compound & system & theory & remark & result \\
\hline
hydrogen-terminated Si(111) surface & reaction SnH4(g) + H* → SnH3* + H2(g) (exchange with a surface group; the molecule's Sn atom gives one of its own H atoms to the leaving group, and takes the surface's) at a surface Si atom, 1.15 nm² supercell & HSE06-D3(BJ)//r2SCAN+rVV10 & its k-points omit Γ, so the gap may be too wide & calculated initial band gap E$_{g}$ of the thin slab with its surface states 1.68 eV; vacuum-aligned highest occupied eigenvalue of the initial slab -5.24 eV; lowest unoccupied orbital energy of the unreacted slab on the vacuum scale -3.56 eV; calculated band gap of the thin slab after the reaction step (surface states included, any gas-phase product removed) 1.68 eV; top of the slab's occupied states referenced to vacuum after the step once any gaseous product has left -5.28 eV; lowest unoccupied energy level of the product slab with respect to vacuum, without any gaseous by-product -3.60 eV \\
β-Si$_{3}$N$_{4}$(0001) surface with 6.0 NH$_{2}$/nm² and 6.0 NH/nm² & reaction N-SiH2(NHtBu)* + H → N-SiH(NHtBu)* + H2 (hydrogen abstraction by a radical; following N-H* + SiH2(NHtBu)2 → N-SiH2(NHtBu)* + tBuNH2; the grafted Si is bonded to one NH of the surface), 1.50 nm² supercell & HSE06-D3(BJ)//r2SCAN+rVV10 & - & calculated initial band gap E$_{g}$ of the thin slab with its surface states 4.18 eV; vacuum-aligned highest occupied eigenvalue of the initial slab -4.97 eV; lowest unoccupied orbital energy of the unreacted slab on the vacuum scale -0.79 eV; calculated energy gap of the thin slab including surface states at the reaction's saddle point 3.37 eV; calculated band gap of the thin slab after the reaction step (surface states included, any gas-phase product removed) 2.78 eV; top of the slab's occupied states referenced to vacuum after the step once any gaseous product has left -4.44 eV \\
hydroxylated α-Al$_{2}$O$_{3}$(0001) with 15.3 bridging OH per nm² & reaction O-H* + ZnMe2 → O-ZnMe* + CH4 (first ligand exchange), 1.37 nm² supercell & HSE06-D3(BJ)//r2SCAN+rVV10 & - & calculated initial band gap E$_{g}$ of the thin slab with its surface states 5.65 eV; vacuum-aligned highest occupied eigenvalue of the initial slab -6.33 eV; lowest unoccupied orbital energy of the unreacted slab on the vacuum scale -0.68 eV; calculated energy gap of the thin slab including surface states at the reaction's saddle point 4.80 eV; calculated band gap of the thin slab after the reaction step (surface states included, any gas-phase product removed) 5.54 eV; top of the slab's occupied states referenced to vacuum after the step once any gaseous product has left -6.54 eV \\
hydroxylated bixbyite Y2O3(111), with 3.1 bridging OH per nm² & reaction O-H* + O-Y(MeCp)2* → (O)2Y(MeCp)* + MeCpH (later ligand exchange; following O-H* + Y(MeCp)3 → O-Y(MeCp)2* + MeCpH; the grafted Y is bonded to one O and one OH of the surface), 1.94 nm² cell & HSE06-D3(BJ)//r2SCAN+rVV10 & - & calculated energy gap of the thin slab including surface states at the reaction's saddle point 3.88 eV; calculated band gap of the thin slab after the reaction step (surface states included, any gas-phase product removed) 3.98 eV; top of the slab's occupied states referenced to vacuum after the step once any gaseous product has left -5.68 eV; lowest unoccupied energy level of the product slab with respect to vacuum, without any gaseous by-product -1.70 eV \\
α-cristobalite SiO$_{2}$(101) surface with 4.9 single silanol groups/nm² & reaction O-AlMe(OiPr)* + N2H4 → O-Al(OiPr)(NHNH2)* + CH4 (co-reactant's ligand exchange; following O-H* + AlMe2(OiPr) → O-AlMe(OiPr)* + CH4; the grafted Al is bonded to one O and one OH of the surface), 1.63 nm² supercell & r2SCAN+rVV10 & - & calculated initial band gap E$_{g}$ of the thin slab with its surface states 5.28 eV; calculated energy gap of the thin slab including surface states at the reaction's saddle point 5.14 eV; calculated band gap of the thin slab after the reaction step (surface states included, any gas-phase product removed) 4.07 eV \\
otherwise H-covered diamond(111) & reaction F* + H* → HF(g) (recombinative desorption) at two neighbouring top atoms (C-F and C-H), 0.88 nm² cell & r2SCAN+rVV10 & its k-points omit Γ, so the gap may be too wide & calculated initial band gap E$_{g}$ of the thin slab with its surface states 3.41 eV \\
hydroxylated ZrO$_{2}$(001) of the monoclinic phase, with 7.5 bridging OH groups per nm² & reaction O-H* + ZnEt2 → O-ZnEt* + C2H6 (first ligand exchange), 1.07 nm² supercell & HSE06-D3(BJ)//r2SCAN+rVV10 & - & calculated initial band gap E$_{g}$ of the thin slab with its surface states 5.52 eV; vacuum-aligned highest occupied eigenvalue of the initial slab -7.86 eV; lowest unoccupied orbital energy of the unreacted slab on the vacuum scale -2.34 eV; calculated energy gap of the thin slab including surface states at the reaction's saddle point 3.86 eV; calculated band gap of the thin slab after the reaction step (surface states included, any gas-phase product removed) 4.03 eV; top of the slab's occupied states referenced to vacuum after the step once any gaseous product has left -6.49 eV \\
H-Ge(100) surface (2×1, 1 H on each dimer atom) & etch step (*Ge)2Ge(OH)2 + H2O(g) + H2O(g) → (*Ge)Ge(OH)3 + *GeH + H2O(g) (H2O breaking the Ge-Ge back bond, with a second H2O as the proton's relay; once the site has reacted with 1 H2O), 1.28 nm² surface cell & HSE06-D3(BJ)//r2SCAN+rVV10 & its k-points omit Γ, so the gap may be too wide & calculated energy gap E$_{g}$ of the thin slab with its surface states prior to the reaction 1.81 eV; pre-reaction highest occupied energy level of the slab with respect to vacuum -5.14 eV; slab conduction band minimum (CBM) including surface states, relative to vacuum, before reaction -3.34 eV; calculated E$_{gap}$ (thin slab, incl. surface states, TS) 1.69 eV; calculated thin-slab band gap including surface states after the reaction step and removal of any gaseous product 1.86 eV; top of the slab's occupied states relative to vacuum at the end of the step, with any evolved gas removed -5.09 eV \\
GaN(10-10), with one NH2 on each top Ga and one H on each top N & etch step *NH + HI(g) → I (held as an anion, near the surface but with no covalent bond to it) + *NH-H (HI splitting its H-I bond), 0.99 nm² cell & HSE06-D3(BJ)//r2SCAN+rVV10 & - & calculated energy gap E$_{g}$ of the thin slab with its surface states prior to the reaction 3.57 eV; pre-reaction highest occupied energy level of the slab with respect to vacuum -5.74 eV; slab conduction band minimum (CBM) including surface states, relative to vacuum, before reaction -2.17 eV \\
Si$_{0.5}$Ge$_{0.5}$(100)-2×1 with one H saturating the dangling bond of each dimer atom & etch step (*Ge)2(*SiH)Ge• + NF3(g) → (*Ge)2(*SiH)GeF + NF2(g) (the dangling bond taking F from NF3), 1.22 nm² surface cell & HSE06-D3(BJ)//r2SCAN+rVV10 & its k-points omit Γ, so the gap may be too wide; one random arrangement of the alloy & calculated energy gap E$_{g}$ of the thin slab with its surface states prior to the reaction 1.23 eV; pre-reaction highest occupied energy level of the slab with respect to vacuum -5.16 eV; slab conduction band minimum (CBM) including surface states, relative to vacuum, before reaction -3.93 eV; calculated E$_{gap}$ (thin slab, incl. surface states, TS) 1.13 eV; calculated thin-slab band gap including surface states after the reaction step and removal of any gaseous product 2.04 eV; top of the slab's occupied states relative to vacuum at the end of the step, with any evolved gas removed -5.59 eV \\
bare (10$\bar{1}$0)-oriented AlN substrate & etch step *Al + *NH2 + HCl(g) → *Al-Cl + NH3(g) (HCl turning NH2 into NH3; once the site has reacted with 2 HCl), 0.93 nm² surface cell & HSE06-D3(BJ)//r2SCAN+rVV10 & - & calculated energy gap E$_{g}$ of the thin slab with its surface states prior to the reaction 3.99 eV; pre-reaction highest occupied energy level of the slab with respect to vacuum -7.36 eV; slab conduction band minimum (CBM) including surface states, relative to vacuum, before reaction -3.37 eV; calculated thin-slab band gap including surface states after the reaction step and removal of any gaseous product 3.95 eV; top of the slab's occupied states relative to vacuum at the end of the step, with any evolved gas removed -7.76 eV; vacuum-aligned lowest unoccupied level of the product slab, free of gaseous products -3.80 eV \\
a-HfO$_{2}$ (6.7 OH/nm²) & reaction O-TiCl3* + H2O → O-TiCl2(OH)* + HCl (co-reactant's ligand exchange; following O-H* + TiCl4 → O-TiCl3* + HCl; the grafted Ti is bonded to one O and one OH of the surface), 1.19 nm² supercell & r2SCAN+rVV10 & one patch of a glass that a learned potential made & calculated initial band gap E$_{g}$ of the thin slab with its surface states 2.73 eV; calculated band gap of the thin slab after the reaction step (surface states included, any gas-phase product removed) 2.77 eV \\